Simulation summary

| Compound | Symmetry | Method | Remark | Mixing energy relative to Ba3CaTa2O9 and Sr3CaTa2O9 in the P-3m1 structure [meV per atom] |
|---|---|---|---|---|
| BaSr2CaTa2O9 | P-3m1 | r2SCAN+D3(BJ) | doubtful: the cell and its end members may not have kept one structure | 8.782 |
| Ba2SrCaTa2O9 | P-3m1 | DFT-PBEsol | doubtful: the cell and its end members may not have kept one structure | -3.924 |